## cubic ZnAl2S4 (space group Fd-3m), neutral interstitial oxygen (O_i), relative to the pure elements, supercell of 28 atoms
DFT-r2SCAN results
remark: doubtful
E_f: -0.59 eV

## monoclinic ordered GeS0.2Te0.8 (space group Cm), (010)-oriented surface, 8.3 Å thick film
DFT-PBE results
E_surf: 0.21 J/m2

## rutile (TiO2), (110)-oriented surface, 13.1 Å thick film
DFT-PBE results
E_vac − E_CBM: 5.26 eV
observed: TiO2 (rutile, P42/mnm): electron affinity 4 eV

## monoclinic Si2GeN4 (space group P21/m), carbon-on-nitrogen substitution (C_N) (site 3 of 4), 1-in-16 replacement
DFT-PBE results
ΔE_sub: 2.94 eV

## transjordanite (Ni2P), (10-10)-oriented surface, 20.1 Å thick film
DFT-r2SCAN results
electron work function: 5.01 eV

## K2MgH4 (space group I4/mmm), O substituting for H (2-fold site), under +3.6% of biaxial strain in the (001) plane, 12.5% O
DFT-PBEsol results
net magnetic moment of the simulation cell (spin only): 1 μB
largest atomic spin magnetic moment: 0.152 μB

## hexagonal TiMoCS (space group P-6m2)
RPBE results
density of states within about 0.4 eV of the Fermi energy: 0.496 states/eV per atom

## trigonal Ti3Co3Ge2Si (space group P3), antimony-on-germanium substitution (Sb_Ge) (next to 3 Co and 6 Ti), 1-in-6 replacement
DFT-r2SCAN results
density of states within about 0.4 eV of the Fermi energy: 0.690 states/eV per atom

## monoclinic TiNbSi4 (space group P21/m)
PET-MAD-S 1.6 (machine-learned potential) results
formation energy per atom: -0.51 eV per atom

## TaSn2S5Se, free-standing 2D crystal
DFT-PBEsol results
unit-cell parameter a: 6.387 Å
lattice parameter b: 11.00 Å
average nearest-neighbor distance: 2.483 Å
thickness between the outermost atoms: 3.012 Å
average nearest-neighbor distance around Se (CN = 3): 2.685 Å

## trigonal HfTaSe4 (space group P-3m1), phosphorus-on-selenium substitution (P_Se) (next to 3 Hf), 1-in-16 replacement
r2SCAN+D3(BJ) results
unit-cell parameter a: 3.604 Å
lattice parameter c: 12.33 Å
doped-site bond distance d_avg, averaged over the 3 nearest neighbours: 2.514 Å
change in cell volume per atom: -1.684 %

## tetragonal Co2Cu (space group I4/mmm), (100)-oriented surface, 6.4 Å thick film
DFT-PBE results
electron work function: 4.38 eV

## Si4C2SnGe (space group Pm)
PBE+D3(BJ) results
reciprocal of the direction-averaged inverse hole effective mass: 0.254 m0
alloy formation enthalpy from the Pmn21 parent compounds Si2CGe and Si2CSn: 12.35 meV atom⁻¹

## monoclinic TaVSb2O10 (space group Cm)
PBE0 results
calculated band-gap energy: 3.26 eV

## orthorhombic LiYAlSi2 (space group Imm2), neutral lithium-on-aluminum antisite (Li_Al), supercell of 35 atoms
DFT-PBE results
avg. 1NN radial relaxation around the defect (+ outward, − inward): -0.011 Å
maximum host-atom displacement Δr_max: 0.053 Å

## trigonal Cs4TlIn3I8 (space group P-3m1)
DFT-PBE results
crystallographic density D_x: 4.183 g/cm³
average nearest-neighbor distance: 3.666 Å
unit-cell parameter a: 10.35 Å
lattice parameter c: 8.962 Å
average nearest-neighbor distance around Tl (CN = 6): 3.608 Å
average nearest-neighbor distance around In (CN = 6): 3.594 Å